Calculations on a self-supporting film (orientation (11-20), thickness 0.65 nm) of Pd₂Si in #189 (10 atomic layers, unlike faces with the top one Pd-terminated and cut 0.44 Å above the next Pd layer, 300 K, current along [1-100]) with RPBE on rescaled r²SCAN geometries (remark: not checked against measurements) yield a ballistic conductance per width (Fermi level shifted by -0.2 eV) of 3.82 G₀/nm, a ballistic conductance per width (Fermi level shifted by -0.1 eV) of 3.89 G₀/nm, a ballistic conductance per width (Fermi level shifted by +0.1 eV) of 2.94 G₀/nm and a ballistic conductance per width (Fermi level shifted by +0.2 eV) of 2.39 G₀/nm.
With RPBE on rescaled r²SCAN geometries, we obtain for a self-supporting film (orientation (111), thickness 3.07 nm) of CoSi₂ in #225 (30 atomic layers, both faces Si-terminated and cut 0.77 Å above the next Co layer, with 8.2 O atoms/nm² adsorbed in an ordered layer on the top face, 300 K, current along [1-21]) (remark: not checked against measurements) a ballistic conductance per width of 27.6 G₀/nm, a ballistic conductance per cross-sectional area of 0.687 ×10¹⁵ S/m², a ratio to the bulk's ballistic conductance per area of 0.862, a ratio to the bulk's conductivity (at the same constant relaxation time) of 0.671 and a ratio to the clean film's ballistic conductance (along the same crystal direction) of 0.930.
Calculations on a self-supporting film (orientation (100), thickness 1.07 nm) of Cu in #225 (6 atomic layers, with 7.8 F atoms/nm² adsorbed in an ordered layer on the top face, 300 K, current along [011]) with r2SCAN (remark: not checked against measurements) yield a ballistic conductance per width of 7.69 G₀/nm, a ballistic conductance per cross-sectional area of 0.556 ×10¹⁵ S/m², a ratio to the bulk's ballistic conductance per area of 0.473, a ratio to the bulk's conductivity (at the same constant relaxation time) of 0.379 and a ratio to the clean film's ballistic conductance (along the same crystal direction) of 0.488.
Calculations on a self-supporting film (orientation (110), thickness 0.68 nm) of Ir in #225 (5 atomic layers, 300 K, current along [1-10]) with PBEsol + non-self-consistent spin-orbit coupling on rescaled r²SCAN geometries (remark: not checked against measurements; functionals differ widely on its moments) yield a ballistic conductance per width of 11.9 G₀/nm, a ballistic conductance per cross-sectional area of 1.36 ×10¹⁵ S/m², a ratio to the bulk's ballistic conductance per area of 0.699 and a ratio to the bulk's conductivity (at the same constant relaxation time) of 0.424.